Computed values

TASK on r2SCAN+rVV10 geometries gives an MFM capacitor at 0 V (ferroelectric: tetragonal P4mm KNbO₃ (001), both electrodes: Rh (001)) (16 cation layers, NbO₂ below, KO above, fcc Rh lattice-matched to the film, abrupt interfaces, monodomain, polarization oriented toward the top interface) (remark: the same calculation in HSE06 missed its lab check; sensitive to the k-mesh; a band edge is near the Fermi level in r2SCAN+rVV10, so carriers may spill into the film) a Φn (P pointing away from the interface) of 0.34 eV, an electron barrier height for polarization directed toward the interface of 0.16 eV, a p-type SBH (polarization away from the interface) of 2.11 eV and a φBp at the interface where P points from the film into the electrode of 2.28 eV.
r2SCAN molecular dynamics predicts that the recoil ejection of Hf from the surface of fluorinated m-HfO₂(001), 7.6 F nm⁻² in bridging sites (kick 50° from the outward normal at a random open azimuth to the Hf atom, which has 4 Hf-O and 2 Hf-F bonds to the surface and lies 1.13 Å below the highest atom, 1.06 nm² cell at 0 K, one trajectory after a recoil of 36.23 eV, the departing fragment being the kicked atoms with any ligands that hung on them, less any that have broken away) (remark: may be off, as the trajectory didn't conserve energy well) has an inward force on the departing fragment at 117.59 fs of 6.68 eV/Å, an inward force on the departing fragment at 152.63 fs of 4.34 eV/Å and an inward force on the departing fragment at 193.41 fs of -0.10 eV/Å.
r2SCAN ΔSCF on r2SCAN+rVV10 geometries gives a surface Al atom (bonded to 3 N, and to C of the adsorbate; level with the adsorbate-free surface's top heavy atom) beside intact adsorbed CF2 on bare AlN(10-10) (coverage 1.08 per nm²) (remark: its lab check passed, but had no case like this; at best metastable, as a reacted form is lower) an Al 2p3/2 relative binding energy (substrate line set to zero) of -0.02 eV, an Al 2p3/2 BE shift from the substrate line (initial-state part only) of -0.13 eV and a final-state (screening) contribution to the Al 2p3/2 binding energy shift from the substrate line of 0.11 eV.
PBEsol on r2SCAN geometries gives vacancy-mediated zirconium diffusion in hexagonal NbB₂ [P6/mmm] (substituting for Nb, as a complex with a vacant Nb site) (remark: the same calculation in r2SCAN missed its lab check) a Q at fixed vacancy concentration of 6.33 eV.
HSE06 on r2SCAN geometries gives a Ga atom (bonded to 4 O; 3.66 Å from the defect) at interstitial H (charge -1; as a hydroxyl; nearest metals In at 2.5 Å, In at 2.6 Å, In at 2.7 Å, In at 2.7 Å and In at 3.0 Å) in a-InGaZnO (In:Ga:Zn = 10:1:1) (remark: such values missed their lab check; a learned potential made the glass; it may ionize in a larger cell; metals trap two of the electrons, and in HSE06 such forms are almost never as stable as charge +1; includes a lasting rearrangement of the glass) a ⁷¹Ga QCC (C_Q) of 15.5 MHz.
r2SCAN gives cubic NiSi₂ [Fm3̄m] (CaF2-type, under uniaxial tensile stress along [100]) (remark: past the first instability in r2SCAN) a true stress σ at a tensile strain of 55% of 31.8 GPa, a true stress σ at a tensile strain of 57.5% of 32.1 GPa, a true stress σ at a tensile strain of 60% of 32.4 GPa, a true stress σ at a tensile strain of 62.5% of 32.4 GPa, a true stress σ at a tensile strain of 65% of 32.4 GPa and a true stress σ at a tensile strain of 67.5% of 32.1 GPa.
rev-vdW-DF2 gives a 2-atom Ag cluster on α-cristobalite SiO2(101) with 2.4 OSiMe3 and 2.4 OH per nm² (unreacted with the surface) (remark: the same calculation in r2SCAN+rVV10 missed its lab check; may include a change of the surface itself; an atom lies within the surface; the flat form isn't level) a heaped or upright form energy, taken relative to the flat-lying form of -0.01 eV.
r2SCAN gives Zn on Hf's site near the interface of amorphous HfO2 on amorphous InGaZn4O7 (1.0 Å into the amorphous HfO2 from interface 2, at a site bonded to 7 O) (remark: one site in one model; shallow levels aren't counted; includes a wider rearrangement of the stack) a thermodynamically stable charge state with EF at the valence band maximum of amorphous InGaZn₄O₇ of 1 e and a charge state of lowest formation energy at the conduction band minimum of amorphous InGaZn₄O₇ of -2 e.
PBEsol predicts that polar orthorhombic (Pca21) HfO2 with La on 6.25% of the cation sites and compensating vacancies on 1.56% of the O sites ((111) film at 0% biaxial strain, one quasi-random Hf30La2O63 cell, uniform polarization reversal with oxygen crossing the cation planes, through Pbcm) (remark: the same calculation in r2SCAN+rVV10 missed its lab check; real films switch at far lower fields) has an intrinsic coercive field from the maximum slope of the switching path, forward of 18.8 MV/cm and a backward intrinsic coercive field (maximum-slope estimate from the switching path) of 17.8 MV/cm.
r2SCAN with HSE06 band edges gives Ru on Ba's site in rhombohedral BaTiO3 [R3m] (in the growth that favours it most, with chemical potentials relative to the elements of 0 eV for Ru and -5.1 eV for Ba) (remark: not checked against measurements) a formation energy in the +4 charge state with the Fermi level at the valence band maximum of -4.81 eV, a formation energy in the +3 charge state with the Fermi level at the valence band maximum of -2.94 eV, a formation energy in the +2 charge state with the Fermi level at the valence band maximum of -1.65 eV, a formation energy in the +1 charge state with the Fermi level at the valence band maximum of 0.38 eV, a formation energy in the 0 charge state with the Fermi level at the valence band maximum of 2.94 eV and a formation energy in the -2 charge state with the Fermi level at the valence band maximum of 9.76 eV.
HSE06 on r2SCAN geometries predicts that an O atom (bonded to 1 In and 3 Ga at 1.83 to 2.60 Å) in amorphous indium-gallium oxide (1:2 In:Ga) (quenched structure 4, no defects) (remark: such values missed their lab check; a learned potential made the glass; the sign means little, as η is near 1) has a NQCC C_Q for ¹⁷O of 2.93 MHz.
r2SCAN+rVV10 on r2SCAN geometries gives the recoil ejection of TiO from the surface of clean TiN(100) after replacing N with 2 O at 1.4 nm⁻² (TiO kicked as a unit along the outward surface normal, shared ligands included, bound by 4 Ti-N and 4 O-Ti bonds, Ti 2.24 Å below the topmost atom, 0.71 nm² supercell, T = 0 K) (remark: not checked against measurements) a neutral TiO removal energy at frozen geometry of 13.58 eV.
r2SCAN gives Cl substituting for Si at the coincidence interface of Si-terminated NiSi2(111) with N-terminated TiN(111) (substituting for Si 1.8 Å from the interface plane, one solute atom per 0.88 nm², matched at 7:12 surface cells, rotated by 10.9°, TiN strained by -2.8% and -2.8%) (remark: not checked against measurements; an idealized interface, with no sites tried inside the TiN; the solute relaxes over 1 Å off that site) an impurity segregation energy with respect to a substitutional lattice site in bulk NiSi₂ (negative if bound) of -1.51 eV.
HSE06 on r2SCAN geometries predicts that an O atom (bonded to 2 Ga and 1 Zn; to 2 Ga and 2 Zn without the defect; 3.10 Å from the defect) at interstitial H (charge -1; as H on metal; nearest metals Zn at 1.7 Å, Ga at 1.7 Å, Ga at 3.2 Å, Ga at 3.3 Å and Ga at 3.4 Å) in amorphous Ga-Zn oxide (Ga:Zn = 2:1) (remark: such values missed their lab check; a learned potential made the glass; usually not the lowest form at this charge; includes a lasting rearrangement of the glass) has a NQCC C_Q for ¹⁷O of 4.77 MHz.
rev-vdW-DF2 gives an ordered monolayer of the amine C8H19N (R-NH2 → RNH2*, R = octyl) on bare Al(111) (4.84 molecules per nm², 1 per cell) (remark: this kind of calculation missed its lab check; such changes were mostly too negative; a thicker slab binds a little more weakly; its size may be too small, as electrons can leak through the layer) a ΔΦ of -2.65 eV.
HSE06 on r2SCAN geometries predicts that an O atom (bonded to 4 In at 2.08 to 2.36 Å) in amorphous indium-gallium oxide (3:1 In:Ga) (quenched structure 6, no defects) (remark: such values missed their lab check; a learned potential made the glass) has a NQCC C_Q for ¹⁷O of 1.59 MHz.
DD-PBE0 on HSE06 geometries predicts that interstitial hydrogen paired with a substitutional lanthanum impurity at the zirconium site in baddeleyite (ZrO₂) (charge -1, spin 1/2, about C1 symmetry, nucleus: Zr with 7 O at 2.09 to 2.27 Å, 3.32 Å from the atom with the most spin) (remark: hardly checked against measurements for such a metal; this charge is never the stable one; much of the isotropic part may be the PAW potential's error; the isotropic part is numerically unsure by about 3 MHz; the orbital term is left out, and may be large; the isotropic part lacks core polarization) has an a_iso(⁹¹Zr) of 24.5 MHz.
HSE06 on r2SCAN geometries predicts that an O atom (bonded to 1 In and 2 Zn at 1.90 to 2.09 Å) in amorphous In-Ga-Zn oxide (In:Ga:Zn = 5:1:6) (defect-free, quenched sample 6) (remark: such values missed their lab check; a learned potential made the glass) has a NQCC C_Q for ¹⁷O of -3.38 MHz.
HSE06 gives a Si monovacancy near the interface between Al₂O₃ and Si(001) (3.0 Å into the Si from interface 2, the lower (001) face of Si against Al2O3, at a site bonded to 4 Si) (remark: one site in one model) a net spin magnetic moment in charge state -1 of 1 Bohr magnetons, a shortest Si···Si separation across the vacancy, charge state -1 of 2.74 Å and a Hirshfeld spin on the main spin-bearing atom, Si, q = -1 of 0.46 Bohr magnetons.
r2SCAN ΔSCF on r2SCAN+rVV10 geometries gives an F atom (bonded to B) of intact adsorbed BF3 on uncovered, distorted (100) face of TaN in its cubic phase (adsorption density 0.65 nm⁻²) (remark: not checked against measurements; the thin slab distorts; the surface is metastable, as it has a lower form; the slab is probably too thin, so it may be 0.4 eV off) a F 1s BE shift (after adding the work function of the surface without adsorbates, reference: F attached to B in BF₃ vapor) of -4.34 eV, a F 1s BE shift, initial-state part (adsorbate-free surface WF added, reference: F bonded to B in gas-phase BF₃) of -1.90 eV and a F 1s BE shift due to final-state effects, referenced to F bound to B in BF₃ vapor (WF of the adsorbate-free surface added to the BE) of -2.44 eV.
binary-encounter-Bethe (BEB) theory on G0W0 levels//ωB97X-D3(BJ) gives gaseous SeO (name: selenium monoxide) (remark: not checked against measurements) an electron-impact total ionization cross section (TICS) at 12 eV of 0.235 Å², an electron-impact total ionization cross section (TICS) at 15 eV of 0.806 Å², an electron-impact total ionization cross section (TICS) at 20 eV of 1.99 Å², an electron-impact total ionization cross section (TICS) at 30 eV of 3.63 Å², an electron-impact total ionization cross section (TICS) at 50 eV of 5.00 Å² and an electron-impact total ionization cross section (TICS) at 70 eV of 5.31 Å².
r2SCAN + T-matrix and Boltzmann transport gives a substitutional phosphorus impurity at the oxygen site in rhombohedral ZnInGaO₄ [R3m] (1 × 10²⁰ cm⁻³ defects of charge -1 on oxygen sites surrounded by 3 Ga and 1 Zn, ordered structural model, phonon scattering by carriers ignored) (remark: this method missed its lab check on dopants that give free carriers; the defect's scattering is probably a little low; the real, disordered material conducts heat much less well) a mean phonon relaxation rate due to defect scattering at 0.5 THz of 0.12 ns⁻¹ and a mean phonon relaxation rate due to defect scattering at 1 THz of 2.6 ns⁻¹.
r2SCAN+rVV10 gives the band of the wag of NH2 bonded to Hf and Si (mixed with the skeletal bend at Si bonded to four N; the lower in wavenumber of 2 such; one mode per cell) at the reacting site after the step N-HfCl(NH2)2* + NH3 → N-Hf(NH2)3* + HCl (earlier: HfCl4 binds at N-H and loses Cl as HCl, then NH3 replaces the grafted group's Cl with NH2, releasing HCl (twice)) on (0001)-oriented β-Si₃N₄ with 6.0 NH₂ and 6.0 NH surface species per nm² (1.5 nm² surface cell) (remark: the product may have lower forms; less sure, as it couples to atoms that were held) a share of the assigned vibration in the band of 38 %.
r2SCAN gives an O atom (bonded to 1 In, 1 Ga and 1 Zn; 2.94 Å from the defect) at interstitial H (charge -1; as H on metal; nearest metals Zn at 1.7 Å, Zn at 1.7 Å, Zn at 3.1 Å, Zn at 3.1 Å and Zn at 3.3 Å) in a-InGaZnO (In:Ga:Zn = 1:3:6) (remark: such values missed their lab check; a learned potential made the glass; usually not the lowest form at this charge) a NQCC C_Q for ¹⁷O of 3.57 MHz and a quadrupolar asymmetry parameter ηQ of 0.35.